First-principles data

| compound | space group | case | theory | remark | E_surf [J m-2] |
|---|---|---|---|---|---|
| BaMg2As2 | I4/mmm | (100) surface, 17.2 Å film | DFT-PBEsol | - | 0.96 |
| RbSrCl3(001) surface | Pnma | 15.2 Å film | DFT-r2SCAN | - | 0.29 |
| ZrRuPdGa(100) surface | I-4m2 | 4.2 Å film | PET-OMat-S (machine-learned potential) | - | 1.47 |
| La3NiSi3 | Imm2 | (010) surface, 6.5 Å film | DFT-HSE06 | doubtful: it includes the strain energy of another functional's geometry | 1.43 |